Calculated properties

[r2SCAN+rVV10//rev-vdW-DF2] elementary step cyclo[CCHCH(O)CHCHCH]* → cyclo[CCCH(O)CHCHCH]* + H* on the Rh(211) surface (remark: not checked against measurements; the slab's lower magnetic state isn't used): ΔE_rxn (species adsorbed separately) = -0.52 eV
[LAK on r2SCAN geometries] InGaZnO₄ in a low-density amorphous state at 5.24 g/cm³, O atom (bonded to 1 In, 1 Ga and 2 Zn; 2.53 Å from the defect) at an O vacancy holding one H (charge +1; as H on metal; the missing O was bonded to 2 Ga and 1 Zn; nearest metals Ga at 1.8 Å, Zn at 2.0 Å, Ga at 2.7 Å, Zn at 3.1 Å and Zn at 3.6 Å) (remark: such values missed their lab check; a learned potential made the glass; the sign means little, as η is near 1): C_Q (e²qQ/h) of ¹⁷O = -0.99 MHz
[HSE06 on r2SCAN+rVV10 geometries] Al substituting for Hf paired with an O vacancy at the 180° domain wall on (100) in polar orthorhombic (Pca2₁) Hf₀.₅Zr₀.₅O₂, one defect pair of net charge +1 per 51 Å² of wall, located at (0, 0, 0) and (0.25, -0.25, -0.25) of the non-polar parent cell, 3-coordinate oxygen site, cation species alternating plane by plane along c, tetragonal pattern conserved, polar layers in registry (remark: not checked against measurements; the wall slides freely from some places; the fixed cell favours places midway through a step; the wall is held partway through a step, so it depends on the defects' spacing; uncorrected for its images' field, which can attract the wall): trapping energy of the defect at the domain wall, positive if attractive = 0.326 eV
[HISS] one added water molecule (whole or as two hydroxyls) in amorphous In-Ga oxide (In:Ga = 1:2), Fermi level at the conduction band minimum, against water vapour (remark: a learned potential made the glass; not checked against measurements, and a related check on crystals missed; without dispersion): standard deviation over sites beside voids of the formation energy (charge 0, as two hydroxyls) = 0.55 eV, standard deviation over sites beside voids of the formation energy (charge 0, as a whole molecule) = 0.33 eV
[RPBE] hexagonal tantalum disilicide (P6₂22, no. 180), Si_Ta–V_Ta defect complex (remark: the same calculation in r2SCAN missed its lab check on diffusion in compounds): effective formation energy at 300 °C and exact stoichiometry = 4.52 eV
[transition-state theory on ωB97M-V//r2SCAN+rVV10] amorphous Al₂O₃ with 7.2×10¹⁴ OH/cm², reaction O-H* + hexyne → O-(hexyne·H)* (hexyne = 3-hexyne), in-plane cell area 1.11 nm², pressure of the gas 10 Pa (remark: r2SCAN+rVV10 missed its lab check on sticking probabilities; a lower path may exist; includes a surface proton's move; one patch of a glass that a learned potential made; the product can fall back, so it assumes a further step that takes 1 s; the slab has a lower form): log10 of the net turnover frequency in s⁻¹ at 150 °C, neglecting competing reactions = -16.3, log10 of the net turnover frequency in s⁻¹ at 250 °C, neglecting competing reactions = -13.5, log10 of the net turnover frequency in s⁻¹ at 350 °C, neglecting competing reactions = -11.7, log10 of the net turnover frequency in s⁻¹ at 450 °C, neglecting competing reactions = -11.6
[PBEsol (partly with r2SCAN force constants) + T-matrix and Boltzmann transport] diamond (carbon), Nb_C center, q = -1, S = 2/2, without phonon–carrier scattering, n_def = 1×10²⁰ cm⁻³ (remark: the same calculation in r2SCAN missed its lab check on dopants that give free carriers; leaves out scattering by the defect's spin or reorientation; from a small supercell, whose images affect the defect strongly): lattice thermal conductivity κ_L at 300 K for a boundary mean free path of 20 nm = 61.8 W/(m·K), lattice thermal conductivity κ_L at 300 K for a boundary mean free path of 100 nm = 161 W/(m·K), lattice thermal conductivity κ_L at 300 K for a boundary mean free path of 1000 nm = 296 W/(m·K)
[HSE06] oxygen vacancy near the a-HfO₂/a-In₃GaZn₂O₈ interface, site with 1 Ga, 1 In and 1 Zn neighbors in amorphous In₃GaZn₂O₈, 6.6 Å away from interface 2 (remark: one site in one model; the defect moves or rebonds away from this site; this method missed its lab check): isotropic Ga-69 hyperfine coupling constant of the atom with the largest spin density, charge state +1 = 1370.9 MHz